Within r2SCAN+rVV10, polar orthorhombic (Pca21) ZrO2 with Mg on 3.12% of the cation sites and Nb on 6.25% of the cation sites (stress-free, one quasi-random Zr29Nb2MgO64 cell, uniform polarization reversal through the tetragonal structure) is found to have a mean travel of the anions relative to the cations of 0.566 Å and an effective charge of an anion over its travel of -1.98 e. Within r2SCAN+rVV10, polar orthorhombic (Pca21) Hf0.5Zr0.5O2 with Ce on 12.5% of the cation sites ((001) film at 0% biaxial strain, one quasi-random Hf14Zr14Ce4O64 cell, uniform polarization reversal with oxygen crossing the cation planes, through Pbcm) is found to have a mean travel of the anions relative to the cations of 0.749 Å and an effective charge of an anion over its travel of -2.04 e. polar orthorhombic (Pca21) HfO2 with Sr on 3.12% of the cation sites, compensating vacancies on 1.56% of the O sites and uncompensated vacancies on 1.56% of the O sites (stress-free, one quasi-random Hf31SrO62 cell, uniform polarization reversal with the polar and spacer layers swapping roles) was studied in r2SCAN+rVV10, where its mean travel of the anions relative to the cations equals 0.543 Å and its effective charge of an anion over its travel equals -1.97 e. Within r2SCAN+rVV10, Pca2₁ HfO₂ with 6.25% In on cation sites, compensated by vacancies on 1.56% of O sites ((001) film at -2% biaxial strain, one quasi-random Hf30In2O63 cell, uniform polarization reversal through the tetragonal structure) is found to have a mean travel of the anions relative to the cations of 0.566 Å and an effective charge of an anion over its travel of -2.02 e. polar orthorhombic (Pca21) HfO2 with Y on 6.25% of the cation sites and Mo on 3.12% of the cation sites (stress-free, one quasi-random Hf29Y2MoO64 cell, uniform polarization reversal through the tetragonal structure) was studied in r2SCAN+rVV10, where its mean travel of the anions relative to the cations equals 0.567 Å and its effective charge of an anion over its travel equals -1.95 e.